Task: estimate the WC result for MgCdHgZnS4 (I-4).
Answer: hole conductivity effective mass (directional harmonic mean) 0.415 m0

Task: estimate the PET-OMAD-S (machine-learned potential) result for a Zn atom occupying a Pd lattice site in rhombohedral CuNi₂PdSc₄ (R3̄m, no. 166) (1-in-4 replacement).
Answer: energy of substitution 0.99 eV

Q: What does r2SCAN give for ScGaAl2N4 (Pm)?
A: The static dielectric constant is 10.2.

Q: What does PET-MAD-S 1.6 (machine-learned potential) give for TaWN2 (Cmc21)?
A: The cell volume per atom is 10.4 Å³ per atom.

Task: estimate the PBEsol+D3(BJ) result for a neutral In vacancy in In2Se5 (I4/m) (28-atom cell) (remark: doubtful: the moment doesn't fit the electron count, so bands are partly filled on this k-mesh).
Answer: net spin magnetic moment per cell 2.63 μ_B and maximum local spin moment 0.270 μ_B

Q: What does vdW-DF3-opt1 give for a Ba atom occupying a La lattice site in orthorhombic Al₃ZnPd₄La₂ (C222, no. 21) (1-in-8 replacement)?
A: The density of states within about 0.4 eV of the Fermi energy is 0.675 states/eV per atom.

Q: What does HSE06 give for tetragonal GaZnAu₂Sr (I4̄m2, no. 119)?
A: The calculated energy gap is 0.00 eV.

Task: estimate the r2SCAN result for rutile titania.
Answer: calculated energy gap 2.21 eV
In the lab, TiO2 (P42/mnm) shows a band gap of 3.1 eV (rutile, bulk).

Q: What does HSE06 give for the (110) surface of Co2P2O7 (C2/m) (5.0 Å film) (remark: doubtful: the cell's symmetry or starting geometry may have kept it from a lower structure)?
A: The surface formation energy is 0.47 J/m2.

Q: What does HSE06 give for orthorhombic Ga₂In₂Ti₂Ca (Imm2, no. 44)?
A: The formation energy is -0.34 eV per atom.

Task: estimate the r2SCAN result for the (11-20) surface of Ga3Al2P3Sb2 (R3m) (6.1 Å film).
Answer: ionisation energy 5.31 eV

Task: estimate the TASK result for a sheet of NbPtS2Se2 (Pm) (1 layer) (remark: doubtful).
Answer: vacuum work function 5.01 eV

Task: estimate the HISS result for a Sc atom occupying a Ca lattice site (site 3 of 3) in monoclinic Ga₂Ca₅N₄ (P2₁/c, no. 14) (1-in-20 replacement).
Answer: calculated HOMO-LUMO energy gap ΔEHL 0.000 eV and maximum local spin moment 0.035 μ_B

Q: What does PBEsol give for a neutral In vacancy (site 2 of 3) in In6AlSb7 (Imm2) (28-atom cell) (remark: doubtful)?
A: The net spin magnetic moment per cell is 0.213 μ_B and the maximum local spin moment is 0.047 μ_B.

Q: What does r2SCAN give for a neutral Ga-on-Co antisite in ZrCoGa2 (Cmcm) (32-atom cell)?
A: The density of states within about 0.4 eV of the Fermi energy is 0.368 states/eV per atom.

Task: estimate the PBEsol result for orthorhombic Ir₂TbB₂ (Fddd, no. 70).
Answer: density of states within about 0.2 eV of the Fermi energy 1.653 states/eV per atom, spin polarization around the Fermi energy -76.01 % and maximum local spin moment 5.790 μ_B

Task: estimate the PBEsol result for a neutral Sc vacancy (site 1 of 4) in Sc4GaAl2N7 (Cm) (28-atom cell).
Answer: calculated width of the largest electronic gap close to EF 1.351 eV and calculated HOMO-LUMO energy gap ΔEHL 0.000 eV

Q: What does HISS+SOC give for a 2D slab of monoclinic Ga₄Se₃S (C2/m, no. 12) (1L nanosheet)?
A: The electron effective mass m* is 0.36 m0.

Q: What does r2SCAN-L give for rhombohedral IrRu₄ (R3̄m, no. 166)?
A: The density of states within about 0.4 eV of the Fermi energy is 1.028 states/eV per atom.

Task: estimate the r2SCAN+SOC result for the (11-20) surface of BaLa2Pt (R-3m) (8.4 Å film).
Answer: surface formation energy 0.71 J/m2

Q: What does rev-vdW-DF2 give for a sheet of BiSbSeTe2 (R-3m) (3 layers)?
A: The electron effective mass m* is 0.08 m0.

Task: estimate the PET-OMat-S (machine-learned potential) result for Sr4Mg2BiP3 (Cm).
Answer: vt (polycrystal) 2.470 km/s and Debye characteristic temperature from elastic data 264.2 K

Q: What does r2SCAN give for the neutral Se vacancy (site 7 of 7) in monoclinic HgCd₇Se₇Te (Cm, no. 8) (32-site supercell, all Δμ = 0 relative to the elemental phases)?
A: The defect formation energy is 3.11 eV.

Task: estimate the r2SCAN result for the neutral Zr vacancy in trigonal ZrHfS₃Te (P3̄m1, no. 164) (36-atom simulation cell).
Answer: density of states within about 0.4 eV of the Fermi energy 0.143 states/eV per atom